Relaxed structures from a DFT study of interstitial O near the interface of Al2O3 on As-terminated In0.5Ga0.5As(001)

They can include metastable forms and reference structures, such as a clean host or a free molecule. Learned potentials proposed many of the starting structures, and made any amorphous part.

A periodic cell (Al58As56Ga24H4In24O82, charge +2), relaxed in r2SCAN:
248
Lattice="11.849 0 0 0 11.7451 0 -0.5169 -0.4714 31.2563" pbc="T T T"
As 0.908 0.713 0.231
As 4.137 4.708 0.226
As 7.96 2.058 0.27
As 8.118 7.739 0.26
As 10.653 4.841 0.414
H 5.245 5.733 0.415
As 0.678 6.503 0.51
As 9.608 9.695 0.631
As 3.472 9.348 0.655
In 11.808 2.752 1.549
In 5.806 8.72 1.54
Ga 2.65 11.47 1.596
Ga 8.536 -0.007 1.743
In 5.727 2.938 1.679
Ga 2.625 5.716 1.911
Ga 9.005 5.943 1.858
In 11.701 8.62 1.872
As 4.107 1.308 2.997
As 10.096 1.383 3.101
As 7.392 4.416 3.102
As 4.198 7.192 3.172
As 7.271 10.159 3.201
As 1.42 4.106 3.289
As 1.404 10.134 3.298
As 10.142 7.298 3.498
Ga 8.697 2.829 4.543
Ga 2.824 8.642 4.646
In 11.603 11.625 4.648
In 5.67 11.664 4.59
Ga 2.859 2.725 4.653
In 11.718 5.648 4.732
In 5.723 5.716 4.672
Ga 8.667 8.75 4.757
As 7.328 1.358 6.039
As 1.442 1.295 6.111
As 4.176 4.205 6.147
As 10.029 4.233 6.12
As 1.458 7.184 6.121
As 7.305 7.213 6.147
As 4.152 10.159 6.102
As 10.057 10.187 6.188
Ga 8.681 -0.07 7.548
In 11.693 2.802 7.537
Ga 2.786 5.708 7.544
In 5.768 2.751 7.597
Ga 8.679 5.722 7.567
In 5.742 8.711 7.586
In 11.7 8.665 7.567
Ga 2.808 11.595 7.573
As 10.06 1.373 9.005
As 1.432 4.265 9.037
As 4.124 7.2 8.989
As 10.068 7.192 9.017
As 1.471 10.132 9.043
As 7.343 10.204 9.036
As 4.162 1.305 9.095
As 7.334 4.239 9.073
In -0.118 -0.056 10.384
In 5.625 5.673 10.433
Ga 8.711 8.701 10.426
Ga 2.789 2.808 10.503
Ga 8.715 2.776 10.515
In 11.636 5.7 10.471
Ga 2.834 8.653 10.489
In 5.791 -0.122 10.575
As 7.223 7.211 11.793
As 10.185 10.188 11.828
As 1.427 7.16 11.902
As 1.364 1.414 11.968
As 4.137 4.227 12.047
As 10.067 4.228 11.995
As 4.218 10.096 12.005
As 7.426 1.311 12.087
Ga 8.548 5.719 13.207
Ga 2.821 -0.073 13.268
In 0.02 8.816 13.292
Ga 8.926 -0.167 13.438
Ga 2.677 5.699 13.421
In 5.879 2.873 13.528
In 5.774 8.571 13.508
In 11.617 2.794 13.569
As 9.645 7.689 14.292
As 4.084 1.411 14.734
As 8.045 9.58 14.7
As 1.526 10.278 14.808
As 4.052 7.098 14.883
As 1.175 4.46 15.05
As 7.395 4.469 15.034
As 10.133 1.286 15.159
O 9.713 7.202 16.054
Ga 2.693 2.845 16.238
Ga 2.93 8.817 16.215
Ga 8.637 2.852 16.459
In 5.594 5.772 16.534
In -0.015 -0.25 16.561
In 11.404 5.904 16.696
Ga 8.931 8.783 16.927
In 4.749 0.228 16.976
As 0.864 8.017 17.535
As 6.585 8.01 17.612
H 8.078 0.149 17.651
As 2.115 0.863 17.71
As 4.501 3.65 17.657
As 7.145 1.345 17.774
As 4.635 9.521 17.914
As 10.925 9.608 18.235
As 9.926 4.457 18.297
H 1.292 7.593 18.924
Al 3.013 3.962 19.44
O 9.559 -0.214 19.712
O 1.399 4.661 19.757
O -0.011 1.95 19.927
Al -0.164 3.744 19.89
O 6.855 5.908 19.869
Al 8.607 5.712 20.024
Al 6.888 7.85 20
Al 1.58 1.077 20.073
Al 7.438 1.756 20.221
O 6.925 9.632 20.238
O 4.539 0.337 20.286
O 8.768 7.494 20.413
Al 10.383 1.062 20.497
O 9.113 2.349 20.522
O 2.772 2.465 20.521
Al 8.325 10.687 20.549
O 3.811 5.157 20.573
O 6.041 2.781 20.729
Al 5.644 10.839 20.725
Al 4.46 1.924 20.842
Al 5.449 5.756 20.923
O 7.13 0.184 21.005
Al 2.119 5.835 21.06
O 5.432 7.525 21.142
O 1.17 -0.137 21.237
O 2.624 7.511 21.422
O 11.146 3.849 21.608
O 8.732 4.96 21.64
O 0.371 6.386 21.612
Al 9.856 8.242 21.682
O -0.297 8.896 21.856
O 9.15 9.878 21.878
Al 9.322 3.317 22.043
Al 4.107 8.332 22.059
O 4.721 10.05 22.063
O 10.516 0.763 22.268
O 6.22 5.125 22.432
Al 1.077 7.851 22.409
Al 0.674 10.409 22.366
O 4.353 2.662 22.527
Al 6.148 3.328 22.489
O 1.974 4.776 22.529
O 7.772 2.552 22.647
Al 0.164 4.993 22.655
Al 2.715 3.266 22.93
Al 7.91 5.899 22.963
O 9.286 7.163 23.002
O 1.956 9.396 23.032
Al 9.739 10.829 23.247
Al 11.404 1.852 23.368
O 1.241 2.428 23.365
Al 4.785 10.974 23.636
O 5.879 0.752 23.741
O 10.086 3.005 23.697
O 4.091 7.709 23.75
O 11.427 10.743 23.812
O 8.474 0.025 24.01
Al 7.467 1.477 24.027
O 1.217 7.31 24.109
O 3.531 0.511 24.165
O 7.089 7.081 24.228
O 6.094 3.143 24.328
O 11.437 5.167 24.342
O 8.292 4.849 24.416
O 6.141 10.022 24.404
Al 4.638 1.923 24.496
O 9.067 9.447 24.529
Al 8.812 7.723 24.639
Al 2.576 8.566 24.596
O 3.234 3.304 24.694
Al 5.397 7.182 24.809
Al 9.945 4.299 24.937
O 3.769 9.957 24.882
O -0.059 1.383 25.046
Al 7.727 10.458 24.991
Al 6.669 4.599 25.151
Al 1.49 2.357 25.287
O 5.122 5.478 25.302
Al 0.801 6.097 25.347
Al -0.14 -0.314 25.419
Al 3.019 -0.316 25.718
O 7.889 1.645 25.822
Al 3.611 4.627 25.876
O 1.352 10.715 25.943
O 2.458 5.886 25.959
O 9.576 6.955 25.962
Al 5.335 9.838 26.03
O 2.454 1.28 26.331
O 4.945 1.945 26.302
O 0.958 3.66 26.292
O 5.34 8.081 26.34
O 2.236 8.418 26.349
O 10.299 0.004 26.491
O 9.848 3.441 26.471
Al 9.527 1.645 26.618
O 7.127 10.245 26.623
Al 6.56 2.294 26.81
O 6.811 4.058 26.79
O 0.286 6.7 26.933
O 4.424 11.097 26.909
Al 10.568 7.539 27.271
O 11.143 9.233 27.278
Al 1.134 9.533 27.366
O 3.517 3.839 27.493
Al 2.136 6.96 27.51
Al 3.498 2.018 27.587
Al 1.097 3.639 28.026
Al 10.625 10.803 28.011
Al 5.208 7.598 28.072
Al 9.691 3.682 28.331
O 3.837 6.502 28.261
Al 7.703 9.989 28.288
O 9.385 1.903 28.389
Al 6.756 4.824 28.382
O 6.592 6.56 28.445
O 8.427 8.432 28.36
O 0.468 11.114 28.38
O 6.907 1.99 28.469
O 1.858 2.117 28.659
O 11.347 4.084 28.72
O 1.679 5.283 28.725
O 1.765 8.423 28.688
Al 4.756 11.194 28.68
O 8.465 4.888 28.785
O 4.702 9.136 28.803
O 9.056 11.087 28.753
O 4.46 1.314 28.939
O 10.337 6.736 28.858
Al 3.62 4.877 29.014
O 6.553 11.138 29.044
Al 8.442 6.835 29.112
Al 8.009 0.774 29.241
O 2.972 11.017 29.199
O 5.429 4.073 29.252
Al 1.549 0.437 29.37
Al -0.092 5.719 29.371
Al 3.055 9.255 29.602
Al 5.675 2.332 29.738
H 9.518 9.416 30.459

A periodic cell (Al58As56Ga24H4In24O82, charge +2), relaxed in r2SCAN:
248
Lattice="11.849 0 0 0 11.7451 0 -0.5169 -0.4714 31.2563" pbc="T T T"
As 0.924 0.698 0.228
As 4.129 4.681 0.211
As 7.961 2.058 0.267
As 8.114 7.712 0.265
As 10.622 4.774 0.404
H 5.239 5.695 0.446
As 0.643 6.444 0.511
As 3.465 9.308 0.629
As 9.597 9.668 0.656
In 11.788 2.706 1.57
In 5.787 8.682 1.552
Ga 2.639 11.415 1.603
In 5.71 2.888 1.683
Ga 8.514 11.711 1.755
Ga 2.605 5.664 1.908
Ga 8.992 5.886 1.858
In 11.679 8.555 1.892
As 4.095 1.248 3.014
As 10.077 1.336 3.126
As 7.373 4.363 3.118
As 4.171 7.145 3.183
As 7.246 10.121 3.221
As 1.406 4.058 3.307
As 1.388 10.075 3.305
As 10.123 7.224 3.519
Ga 8.675 2.777 4.573
In 5.638 11.603 4.639
Ga 2.838 2.659 4.67
In 5.694 5.658 4.68
Ga 2.794 8.579 4.673
In 11.578 11.555 4.66
In 11.707 5.584 4.776
Ga 8.639 8.685 4.759
As 1.419 1.217 6.128
As 7.313 1.296 6.081
As 4.162 4.135 6.164
As 10.014 4.163 6.168
As 1.45 7.115 6.175
As 7.273 7.157 6.157
As 4.108 10.088 6.152
As 10.04 10.1 6.196
In 5.75 2.697 7.637
In 11.673 2.699 7.577
Ga 2.793 5.625 7.591
Ga 8.657 5.684 7.584
In 5.696 8.62 7.625
In 11.662 8.582 7.61
Ga 2.744 11.513 7.63
Ga 8.665 11.574 7.562
As 10.066 1.216 9.041
As 4.138 1.223 9.109
As 1.412 4.18 9.056
As 7.317 4.219 9.092
As 4.133 7.092 9.077
As 10.022 7.135 9.084
As 1.406 10.031 9.128
As 7.319 10.109 9.061
Ga 8.728 2.716 10.431
Ga 2.768 2.717 10.516
In 11.614 5.613 10.488
Ga 2.789 8.529 10.549
Ga 8.633 8.622 10.512
In 5.697 5.655 10.584
In 5.74 11.504 10.581
In 11.643 11.52 10.553
As 1.396 1.276 11.994
As 7.335 1.353 11.994
As 10.102 4.041 11.965
As 1.342 7.07 11.968
As 7.323 7.141 12.034
As 4.222 9.948 12.03
As 4.126 4.134 12.054
As 10.007 10.057 12.086
Ga 9.002 0.177 13.288
Ga 8.682 5.515 13.279
Ga 2.832 11.51 13.296
Ga 2.632 5.548 13.417
In -0.159 8.588 13.476
In -0.173 2.669 13.588
In 5.815 2.794 13.592
In 5.713 8.451 13.642
As 10.253 6.708 14.699
As 4.213 1.126 14.794
As 1.401 10.209 14.775
As 3.873 7.034 14.884
As 7.321 4.412 15.047
As 1.448 4.073 15.098
As 10.063 1.28 15.225
As 6.97 9.66 15.763
O 9.054 7.268 15.915
Ga 2.732 8.772 16.224
Ga 2.881 2.475 16.348
Ga 8.601 2.921 16.533
In -0.189 5.529 16.538
In 5.439 5.704 16.477
Ga 9.161 8.966 16.525
In 0.006 -0.227 16.586
In 5.29 -0.166 16.784
As 0.761 7.818 17.475
As 6.161 8.099 17.507
As 4.574 3.56 17.718
H 8.305 0.289 17.804
As 2.152 0.595 17.774
As 7.234 1.363 17.878
As 4.187 9.55 18.07
As 10.896 9.503 18.087
As 9.954 4.487 18.255
H 1.21 7.584 18.902
Al 3.015 4.008 19.404
O 9.665 -0.2 19.716
O 1.408 4.716 19.732
O 6.86 6.042 19.732
O 0.018 2.015 19.942
Al -0.158 3.797 19.874
Al 8.615 5.794 19.939
Al 6.926 7.963 19.895
Al 1.588 1.111 20.056
O 6.952 9.738 20.124
O 4.612 0.413 20.297
Al 7.469 1.828 20.315
O 8.772 7.579 20.353
Al 10.431 1.105 20.504
O 9.161 2.388 20.53
O 2.777 2.513 20.481
O 3.829 5.238 20.503
Al 8.38 10.746 20.51
O 6.062 2.866 20.718
Al 5.706 10.927 20.746
Al 4.477 2.012 20.789
Al 5.472 5.848 20.831
Al 2.141 5.9 21.019
O 7.206 0.23 21.056
O 5.464 7.622 21.054
O 1.166 -0.064 21.258
O 2.651 7.574 21.394
O 11.15 3.938 21.591
O 8.717 5.033 21.561
O 0.396 6.452 21.58
Al 9.868 8.3 21.646
O -0.284 8.955 21.82
O 9.148 9.921 21.863
Al 9.342 3.407 22.013
Al 4.141 8.399 22.011
O 4.771 10.11 22.053
O 10.53 0.797 22.278
O 6.23 5.218 22.351
Al 1.101 7.915 22.373
Al 0.677 10.466 22.361
O 4.357 2.74 22.492
Al 6.144 3.42 22.463
O 2.001 4.839 22.492
O 7.776 2.625 22.603
Al 0.194 5.064 22.631
Al 2.724 3.327 22.912
Al 7.913 5.966 22.912
O 9.295 7.216 22.96
O 1.969 9.457 23.01
Al 9.748 10.887 23.224
Al 11.412 1.909 23.357
O 1.243 2.505 23.355
Al 4.805 11.041 23.621
O 5.894 0.825 23.713
O 10.092 3.066 23.673
O 4.12 7.774 23.707
O 11.429 10.768 23.808
O 8.489 0.083 24
Al 7.486 1.539 23.99
O 3.548 0.571 24.149
O 1.241 7.364 24.074
O 7.101 7.136 24.197
O 6.101 3.227 24.293
O -0.392 5.226 24.319
O 8.305 4.91 24.369
O 6.158 10.098 24.398
Al 4.653 1.989 24.47
O 9.074 9.496 24.51
Al 8.826 7.772 24.607
Al 2.597 8.624 24.563
O 3.248 3.36 24.676
Al 5.41 7.241 24.78
Al 9.959 4.363 24.913
O 3.785 10.015 24.861
O -0.047 1.427 25.026
Al 7.748 10.515 24.984
Al 6.69 4.665 25.134
Al 1.5 2.408 25.271
O 5.137 5.539 25.282
Al 0.816 6.166 25.319
Al -0.133 -0.27 25.404
Al 3.032 -0.262 25.698
O 7.901 1.711 25.792
Al 3.628 4.679 25.859
O 2.467 5.931 25.938
O 9.592 7.003 25.933
O 1.366 10.767 25.926
Al 5.35 9.894 26.016
O 2.468 1.332 26.314
O 4.964 2.003 26.277
O 0.966 3.697 26.286
O 5.352 8.134 26.315
O 2.251 8.465 26.318
O 9.858 3.5 26.448
O 10.309 0.055 26.48
Al 9.539 1.701 26.591
O 7.147 10.288 26.615
Al 6.577 2.348 26.795
O 6.827 4.114 26.77
O 0.299 6.756 26.909
O 4.433 11.148 26.897
Al 10.577 7.587 27.253
O 11.155 9.283 27.261
Al 1.148 9.579 27.34
O 3.532 3.887 27.476
Al 2.151 7.009 27.485
Al 3.513 2.067 27.568
Al 1.108 3.677 28.017
Al 5.221 7.644 28.048
Al 10.643 10.854 27.999
O 3.85 6.546 28.24
Al 9.703 3.728 28.314
Al 7.722 10.03 28.28
O 9.394 1.95 28.363
Al 6.768 4.873 28.366
O 6.606 6.609 28.423
O 8.448 8.473 28.359
O 0.488 11.161 28.364
O 6.92 2.043 28.457
O 1.873 2.157 28.652
O 11.359 4.126 28.709
O 1.692 5.329 28.71
O 1.784 8.471 28.66
O 9.075 11.128 28.748
Al 4.771 11.239 28.667
O 8.477 4.936 28.768
O 10.356 6.776 28.841
O 4.718 9.18 28.786
O 4.476 1.361 28.918
Al 3.632 4.92 29
O 6.568 11.183 29.026
Al 8.457 6.873 29.104
Al 8.02 0.817 29.225
O 5.443 4.124 29.241
O 2.996 11.059 29.208
Al 1.568 0.474 29.366
Al -0.073 5.759 29.354
Al 3.074 9.291 29.589
Al 5.685 2.38 29.728
H 9.509 9.407 30.485

A periodic cell (Al58As56Ga24H4In24O82, charge +2), relaxed in r2SCAN:
248
Lattice="11.849 0 0 0 11.7451 0 -0.5169 -0.4714 31.2563" pbc="T T T"
As 7.946 2.072 0.212
As 4.116 4.7 0.167
As 0.597 6.519 0.219
As 8.291 7.786 0.2
As 0.935 0.711 0.281
As 10.629 4.809 0.297
H 5.202 5.746 0.368
As 9.719 9.785 0.602
As 3.749 9.519 0.922
In 6.204 8.862 1.429
In -0.017 2.818 1.548
In 5.696 2.967 1.6
Ga 8.585 0.079 1.726
Ga 2.463 5.765 1.66
Ga 9.094 5.934 1.827
In 11.751 8.568 1.789
Ga 2.565 11.613 1.846
As 3.874 7.618 2.629
As 4.149 1.387 3.05
As 7.389 4.466 2.991
As 10.086 1.506 3.085
As 1.437 4.228 3.241
As 1.263 10.188 3.331
As 7.37 10.282 3.252
As 10.184 7.322 3.465
Ga 2.865 2.844 4.633
Ga 8.684 2.917 4.576
Ga 2.739 8.764 4.639
In 5.681 -0.027 4.662
In 11.543 0.034 4.696
In 5.928 5.78 4.694
Ga 8.766 8.827 4.749
In 11.74 5.7 4.775
As 1.46 1.402 6.088
As 7.337 1.44 6.062
As 10.033 4.296 6.141
As 4.188 4.384 6.052
As 1.484 7.253 6.133
As 4.126 10.201 6.105
As 7.344 7.375 6.151
As 10.086 10.255 6.21
Ga 2.777 -0.077 7.602
Ga 8.677 -0.035 7.593
In 11.695 2.846 7.596
In 5.779 2.899 7.595
Ga 2.827 5.809 7.599
Ga 8.704 5.816 7.605
In 11.721 8.735 7.624
In 5.714 8.79 7.657
As 4.167 1.402 9.039
As 10.092 1.357 9.023
As 1.447 4.346 9.027
As 7.347 4.368 9.074
As 4.167 7.242 9.072
As 10.073 7.281 9.06
As 1.448 10.208 9.095
As 7.344 10.254 9.078
Ga 8.735 2.826 10.451
Ga 2.801 2.875 10.512
In 11.659 5.769 10.523
Ga 2.8 8.689 10.549
In 11.667 -0.082 10.563
In 5.756 -0.049 10.591
In 5.737 5.805 10.601
Ga 8.709 8.768 10.555
As 10.135 4.165 11.933
As 1.425 1.432 11.964
As 7.377 1.477 11.99
As 4.149 4.297 12.04
As 1.381 7.238 11.993
As 7.361 7.276 12.02
As 4.224 10.099 11.984
As 10.065 10.232 12.049
Ga 2.828 -0.106 13.29
Ga 8.715 5.626 13.274
Ga 8.745 0.06 13.494
Ga 2.706 5.737 13.47
In -0.163 8.754 13.504
In -0.13 2.819 13.594
In 5.821 2.905 13.563
In 5.804 8.691 13.631
As 10.222 6.873 14.7
As 4.164 1.298 14.77
As 1.445 10.338 14.817
As 4.017 7.191 14.928
As 7.385 10.38 14.918
As 7.348 4.489 15.029
As 10.132 1.404 15.134
As 1.47 4.253 15.108
O 8.861 7.392 15.705
Ga 2.822 8.913 16.285
In 5.579 -0.142 16.402
Ga 2.84 2.571 16.393
Ga 8.698 2.986 16.459
Ga 8.626 8.997 16.547
In -0.082 -0.157 16.62
In -0.195 5.706 16.557
In 5.553 5.811 16.565
As 0.733 8.001 17.481
As 6.452 8.091 17.606
H 8.41 0.38 17.717
As 2.126 0.66 17.784
As 7.305 1.422 17.752
As 4.567 3.6 17.76
As 4.573 9.704 17.933
As 10.667 9.556 17.967
As 9.987 4.512 18.254
H 1.101 7.764 18.933
Al 2.984 3.963 19.448
O 9.54 -0.255 19.747
O 1.375 4.659 19.788
Al -0.19 3.726 19.892
O 6.845 5.892 19.851
O -0.025 1.935 19.988
Al 8.605 5.707 19.977
Al 6.862 7.833 19.96
Al 1.567 1.049 20.099
Al 7.438 1.746 20.182
O 6.884 9.598 20.259
O 4.441 0.347 20.352
O 8.745 7.479 20.397
Al 10.369 1.026 20.495
O 9.112 2.319 20.53
Al 8.271 10.661 20.542
O 3.788 5.146 20.602
Al 5.552 10.806 20.621
O 2.725 2.511 20.688
O 6.069 2.793 20.719
Al 4.476 1.959 20.785
O 7.063 0.171 20.93
Al 5.443 5.723 20.907
Al 2.093 5.818 21.09
O 5.413 7.485 21.148
O 1.146 -0.145 21.289
O 2.583 7.492 21.466
O 11.13 3.834 21.627
O 8.716 4.935 21.602
O 0.346 6.355 21.678
Al 9.821 8.229 21.654
O -0.326 8.87 21.856
O 9.105 9.855 21.884
Al 9.317 3.304 22.025
O 4.676 10.011 22.032
Al 4.092 8.291 22.053
O 10.484 0.701 22.277
O 6.218 5.1 22.439
Al 0.653 10.372 22.368
O 4.401 2.616 22.528
Al 6.161 3.3 22.477
Al 1.03 7.821 22.458
O 1.972 4.743 22.553
O 7.776 2.529 22.655
Al 2.692 3.164 22.723
Al 0.171 4.942 22.692
Al 7.903 5.865 22.925
O 9.25 7.138 22.977
O 1.909 9.364 23.081
Al 9.742 10.846 23.195
Al 11.402 1.812 23.331
O 1.228 2.386 23.305
Al 4.766 10.936 23.586
O 10.083 2.958 23.692
O 5.879 0.696 23.752
O 4.055 7.684 23.767
O 11.402 10.688 23.821
O 8.457 -0.023 23.996
Al 7.465 1.436 24.004
O 3.514 0.457 24.147
O 1.14 7.313 24.197
O 6.095 3.106 24.337
O 7.071 7.016 24.269
Al 4.619 1.889 24.43
O 8.291 4.821 24.394
O 11.429 5.124 24.389
O 6.101 9.951 24.376
O 3.204 3.231 24.632
Al 8.805 7.679 24.614
Al 2.542 8.537 24.615
O 9.046 9.398 24.553
Al 5.37 7.155 24.807
Al 9.926 4.249 24.916
O 3.749 9.92 24.897
Al 7.693 10.402 24.93
O -0.031 1.339 25.003
Al 6.643 4.604 25.1
Al 1.528 2.321 25.21
O 5.07 5.449 25.285
Al -0.124 -0.347 25.395
Al 0.722 6.09 25.429
Al 3 -0.361 25.704
O 7.921 1.617 25.793
Al 3.552 4.565 25.799
O 9.644 6.935 25.914
O 2.404 5.839 25.981
Al 5.303 9.812 26.005
O 1.341 10.654 25.974
O 2.442 1.226 26.315
O 4.95 1.838 26.259
O 0.988 3.574 26.285
O 5.325 8.058 26.359
O 2.226 8.359 26.399
O 10.367 0.009 26.524
O 9.842 3.414 26.466
Al 9.544 1.625 26.595
O 7.098 10.246 26.585
Al 6.561 2.268 26.72
O 6.79 4.039 26.745
O 4.35 10.981 26.984
O 0.248 6.622 27.143
Al 10.36 7.654 27.322
O 11.169 9.233 27.337
O 3.566 3.762 27.425
Al 1.156 9.48 27.41
Al 3.536 1.945 27.522
Al 2.205 6.899 27.52
Al 1.117 3.532 28.012
Al 10.698 10.831 28.033
Al 5.217 7.552 28.072
O 8.531 8.379 28.174
Al 7.752 9.953 28.202
Al 9.698 3.653 28.316
Al 6.75 4.779 28.335
O 3.874 6.437 28.258
O 6.904 1.912 28.383
O 9.398 1.869 28.384
O 6.617 6.534 28.443
O 0.554 11.059 28.457
O 11.364 4.077 28.641
O 1.902 2.041 28.679
O 1.759 5.174 28.67
O 9.086 11.047 28.729
Al 4.772 11.109 28.727
O 8.445 4.839 28.758
O 10.245 6.706 28.831
O 1.813 8.354 28.762
O 4.462 1.234 28.917
Al 3.633 4.783 28.942
Al -0.041 5.802 28.945
O 4.715 9.02 28.932
Al 8.423 6.786 29.043
O 6.583 11.039 29.041
Al 8.027 0.741 29.187
O 5.442 4.011 29.219
Al 1.634 0.386 29.442
O 3.052 10.91 29.453
Al 5.696 2.267 29.656
Al 3.087 9.125 29.709
H 9.61 9.504 30.425

A periodic cell (Al58As56Ga24H4In24O82), relaxed in HSE06:
248
Lattice="11.849 0 0 0 11.7451 0 -0.5169 -0.4714 31.2563" pbc="T T T"
As 0.91 0.742 0.207
As 7.953 2.08 0.247
As 4.144 4.717 0.203
As 8.102 7.754 0.257
As 10.639 4.835 0.387
H 5.247 5.743 0.412
As 0.649 6.5 0.488
As 3.442 9.345 0.64
As 9.58 9.698 0.643
In 11.789 2.759 1.55
In 5.77 8.729 1.55
Ga 2.631 11.477 1.59
Ga 8.507 0.007 1.744
In 5.697 2.938 1.672
Ga 8.984 5.94 1.84
Ga 2.607 5.721 1.886
In 11.673 8.61 1.87
As 4.083 1.312 2.998
As 10.07 1.396 3.095
As 7.357 4.424 3.084
As 4.167 7.198 3.165
As 7.224 10.184 3.195
As 1.39 4.126 3.279
As 1.366 10.141 3.28
As 10.113 7.29 3.493
Ga 8.664 2.848 4.548
In 11.565 11.625 4.65
In 5.627 11.673 4.625
Ga 2.818 2.732 4.661
In 5.688 5.722 4.672
Ga 2.779 8.649 4.652
Ga 8.624 8.759 4.749
In 11.689 5.651 4.756
As 7.282 1.394 6.044
As 1.385 1.304 6.109
As 4.138 4.218 6.144
As 9.991 4.242 6.135
As 1.413 7.201 6.137
As 7.248 7.237 6.139
As 4.092 10.167 6.12
As 10.01 10.197 6.179
Ga 8.634 -0.048 7.555
In 5.727 2.787 7.628
In 11.634 2.786 7.571
Ga 2.748 5.717 7.572
Ga 8.636 5.765 7.579
In 5.678 8.713 7.615
In 11.633 8.671 7.589
Ga 2.726 11.6 7.609
As 10.024 1.349 9.046
As 1.351 4.287 9.033
As 4.079 7.199 9.033
As 7.282 10.236 9.017
As 4.107 1.323 9.081
As 7.284 4.307 9.078
As 10.007 7.222 9.052
As 1.358 10.145 9.078
In 11.611 -0.113 10.532
Ga 2.717 2.824 10.493
Ga 8.68 2.834 10.501
In 11.568 5.709 10.52
In 5.642 5.757 10.533
Ga 2.715 8.635 10.517
Ga 8.656 8.784 10.462
In 5.716 -0.118 10.579
As 7.214 7.359 11.869
As 1.32 1.419 11.971
As 7.343 1.394 12.003
As 10.006 4.238 12.036
As 4.062 4.261 12.01
As 1.301 7.179 11.972
As 4.12 10.085 11.957
As 10.041 10.168 12.012
Ga 8.552 5.858 13.226
Ga 2.726 -0.132 13.278
Ga 8.729 -0.042 13.478
In 5.713 2.815 13.473
Ga 2.606 5.682 13.451
In 11.597 8.645 13.492
In 11.612 2.812 13.602
In 5.687 8.684 13.559
As 4.082 1.258 14.772
As 7.033 4.697 14.779
As 9.887 7.134 14.828
As 1.386 10.233 14.782
As 3.926 7.17 14.881
As 7.349 10.277 14.885
As 10.17 1.246 15.143
As 1.33 4.263 15.122
O 8.382 4.158 15.777
Ga 8.73 8.775 16.283
Ga 2.789 8.872 16.267
In 5.549 -0.203 16.354
Ga 2.739 2.551 16.401
In 11.413 5.753 16.442
In 5.368 5.797 16.555
In -0.068 11.46 16.604
Ga 8.921 2.715 16.714
As 0.678 7.943 17.449
As 6.53 7.977 17.512
As 4.565 3.538 17.703
H 8.302 0.156 17.811
As 2.131 0.576 17.771
As 7.285 1.283 17.822
As 10.598 9.446 17.89
As 4.634 9.598 17.86
As 10.072 4.457 18.333
H 1.007 7.647 18.898
Al 3.066 3.942 19.454
O 9.642 -0.229 19.763
O 1.472 4.655 19.791
O 6.922 5.895 19.834
Al -0.092 3.744 19.925
Al 6.949 7.839 19.901
O 0.042 1.956 20
Al 8.674 5.695 19.994
Al 1.606 1.035 20.081
Al 7.495 1.722 20.24
O 6.98 9.615 20.183
O 4.569 0.332 20.339
O 8.812 7.476 20.401
Al 10.441 1.056 20.526
Al 8.375 10.665 20.521
O 9.163 2.331 20.551
O 2.8 2.475 20.633
O 3.876 5.15 20.58
O 6.117 2.774 20.732
Al 5.679 10.812 20.658
Al 4.528 1.934 20.805
Al 5.522 5.746 20.886
O 7.171 0.146 21.004
Al 2.186 5.828 21.066
O 5.494 7.511 21.098
O 1.169 -0.139 21.283
O 2.677 7.51 21.42
O 11.204 3.839 21.65
O 8.785 4.952 21.627
O 0.437 6.37 21.616
Al 9.872 8.24 21.666
O -0.275 8.873 21.85
O 9.172 9.869 21.885
Al 9.371 3.317 22.045
Al 4.183 8.31 22.023
O 4.777 10.026 22.037
O 10.539 0.745 22.302
O 6.281 5.122 22.414
Al 1.119 7.843 22.392
Al 0.674 10.389 22.374
O 4.441 2.644 22.525
Al 6.208 3.323 22.479
O 2.043 4.767 22.533
O 7.821 2.545 22.66
Al 0.242 4.985 22.664
Al 2.759 3.207 22.795
Al 7.958 5.888 22.936
O 9.297 7.167 22.993
O 1.959 9.389 23.036
Al 9.762 10.847 23.232
Al 11.452 1.862 23.342
O 1.283 2.43 23.327
Al 4.824 10.97 23.599
O 10.124 2.992 23.706
O 4.134 7.717 23.729
O 5.926 0.74 23.776
O 11.435 10.713 23.828
O 8.501 0.018 24.029
Al 7.506 1.478 24.033
O 3.573 0.508 24.134
O 1.267 7.289 24.093
O 6.147 3.151 24.328
O -0.369 5.165 24.343
O 7.114 7.039 24.251
O 8.346 4.851 24.401
O 6.158 9.998 24.386
Al 4.673 1.931 24.46
O 9.07 9.434 24.53
O 3.262 3.291 24.64
Al 8.83 7.713 24.63
Al 2.609 8.563 24.565
Al 5.418 7.18 24.8
Al 9.989 4.29 24.922
O 3.793 9.962 24.861
O 0.014 1.387 25.009
Al 7.737 10.445 24.968
Al 6.705 4.635 25.114
Al 1.559 2.375 25.228
O 5.134 5.475 25.275
Al 0.845 6.095 25.338
Al -0.101 -0.293 25.402
Al 3.052 -0.306 25.684
O 7.929 1.664 25.822
Al 3.625 4.61 25.827
O 1.385 10.733 25.94
O 2.498 5.893 25.956
O 9.608 6.974 25.958
Al 5.347 9.84 26.005
O 2.495 1.29 26.297
O 4.972 1.967 26.278
O 1.018 3.666 26.255
O 5.353 8.084 26.33
O 2.252 8.426 26.318
O 10.359 0.049 26.494
O 9.888 3.452 26.469
Al 9.552 1.667 26.622
O 7.135 10.248 26.603
Al 6.586 2.334 26.77
O 6.842 4.097 26.76
O 0.323 6.706 26.924
O 4.444 11.1 26.888
Al 10.609 7.55 27.251
O 11.172 9.248 27.27
Al 1.163 9.546 27.343
Al 3.529 2.03 27.55
O 3.541 3.849 27.465
Al 2.176 6.978 27.485
Al 1.138 3.65 27.99
Al 10.66 10.822 27.996
Al 5.231 7.613 28.063
Al 9.719 3.705 28.327
O 3.861 6.521 28.259
Al 7.721 10.014 28.263
O 9.405 1.93 28.389
O 6.929 2.018 28.431
Al 6.781 4.843 28.357
O 6.614 6.577 28.434
O 8.432 8.46 28.375
O 0.502 11.114 28.377
O 1.886 2.124 28.627
O -0.464 4.098 28.688
O 1.711 5.287 28.708
O 1.808 8.444 28.657
O 9.078 11.113 28.717
Al 4.781 11.213 28.652
O 8.487 4.912 28.764
O 10.361 6.753 28.835
O 4.731 9.152 28.796
O 4.486 1.331 28.908
Al 3.642 4.886 28.984
O 6.577 11.164 29.018
Al 8.461 6.858 29.102
Al 8.024 0.8 29.215
O 5.454 4.093 29.227
O 3.01 11.038 29.197
Al -0.061 5.732 29.336
Al 1.58 0.452 29.354
Al 3.084 9.275 29.591
Al 5.7 2.35 29.701
H 9.478 9.445 30.471
